Calculated properties

We ran r2SCAN on YMgGe (Pnma) and found that its average Y Bader charge is 1.47 e, its average Mg Bader charge is 1.43 e and its average Ge Bader charge is -2.91 e.

We ran r2SCAN on V$_{2}$Rh$_{9}$Pt (P4/mmm) and found that its average V Bader charge is 1.30 e, its average Rh Bader charge is -0.25 e and its average Pt Bader charge is -0.35 e.